{"formula": "Sn2PtSe6", "sg": "P-31m", "case": "+0.75% biaxial strain in the (0001) plane", "xc": "rVV10", "strain-induced change in total energy [meV atom⁻¹]": 0.918, "mean in-plane stress σ∥ (positive = tensile) [GPa]": 0.781}
{"formula": "2H-WTe2", "case": "+1% uniaxial strain along [0001]", "xc": "rev-vdW-DF2", "strain-induced change in total energy [meV atom⁻¹]": 0.300, "σ (uniaxial, tension positive) [GPa]": 0.416}
{"formula": "InAl4Sb5", "sg": "I-4m2", "case": "-1.6% biaxial strain in the (001) plane", "xc": "DFT (r2SCAN)", "strain-induced change in total energy [meV atom⁻¹]": 4.173, "mean in-plane stress σ∥ (positive = tensile) [GPa]": -1.394}
{"formula": "10H-ZnS", "case": "+1.5% biaxial strain in the (11-20) plane", "xc": "DFT (PBEsol)", "strain-induced change in total energy [meV atom⁻¹]": 3.757, "mean in-plane stress σ∥ (positive = tensile) [GPa]": 2.084}